Formula	Space group	Case	Method	Remark	Calculated band gap Eg [eV]
Nb3HfN2	#99	-	DFT-r2SCAN	-	0.0
FeRuNaP2	#22	F222 order	DFT-r2SCAN	-	0.0
BiRbCl6	#166	on the lattice of CsBiCl6	WC	-	0.8
C16H4Cl4N4	P-1	at 1.5 GPa	DFT-r2SCAN	-	1.7
W2ZrNbC4	#74	Imma order with 46% unlike pairs	DFT-HSE06	-	0.0
SnZn2Te3	#164	-	DFT-HSE06	-	0.0
Pt2Ta3	#139	on the lattice of Ta3Au2	TM	-	0.0
ordered PbGe0.75Sn0.25	#35	-	HSEsol	-	0.0
Hf3AgCu2Zn3	P-62m	-	WC	-	0.0
Sr3Ru2O7	I4/mmm	+2% biaxial strain in the (110) plane	DFT-PBEsol	-	0.0
In4MgLiSr6	#12	-1.5% uniaxial strain along [100], other dimensions held	HISS	-	0.0
ZnLi2GeTe4	#121	-	PBE0	-	1.9
Sc2GeBr2	#166	-	HSE06+D3(BJ)	-	0.3
YCs3F6	#225	-	HSE06+SOC	-	7.7
Ni2Pt2CoMo3	#47	-	DFT-r2SCAN	-	0.0
Rh5Ge	#12	-	rMS-RPBEl	-	0.0
Mg3GeS2Se2	#65	-	DFT-PBEsol	-	1.2
In2Lu2La2O	#139	-	DFT-HSE06	-	0.0
Mg2Cd2ZnSe5	Imm2	-	B3LYP	-	2.7
PdBaS2	#63	-3% biaxial strain in the (001) plane, other dimensions held	DFT-HSE06	-	1.5
Zr2N2Te	#71	-	DFT (LDA)	-	0.2
CrN	I4/mmm	-	DFT-HSE06	doubtful	1.1
HfPtO4	C2/m	-	HSE06+D3	-	3.2
delta-Ni2Al3	P-3m1	-	TM	-	0.0